Computed values

Calculations on orthorhombic Y₃Sc₇O₁₄ (Amm2) with DFT (r2SCAN) yield a cell volume per atom of 11.6 Å^3/atom.
With r2SCAN+rVV10, we obtain for RaCaTi2O6 (Pm-3m) a cell volume per atom of 12.3 Å^3/atom.
With DFT (r2SCAN), we obtain for rhombohedral Sc₁₂V₈C₁₉ (R3m) a cell volume per atom of 11.4 Å^3/atom.
Calculations on trigonal Ti₂NbAu₂B₄ (P3̄m1) with DFT-PBEsol yield a cell volume per atom of 11.6 Å^3/atom.